First-principles data

silicon vacancy on the silicon-terminated (001) face of RhSi in the MnP structure, most stable termination, unreconstructed
functional: RPBE
remark: not checked against measurements; this ideal face wouldn't be stable in equilibrium
effective formation energy at 300 °C relative to the stoichiometric bulk crystal: -0.37 eV